[r2SCAN+rVV10] CeBa3S7 (Imm2, no. 44): magnetic moment per atom = 0.0 μB per atom
[r2SCANh] WCaBa2O6 (I4/m, no. 87): magnetic moment per atom = 0.0 μB per atom
[HSE06] LuOF (P4/nmm): magnetic moment per atom = 0.0 μB per atom
[r2SCAN] BiMn (P4/nmm, no. 129): magnetic moment per atom = 2.0 μB per atom [experiment: BiMn (NiAs type, low-temperature phase, P63/mmc): saturation moment per atom 1.92 μB]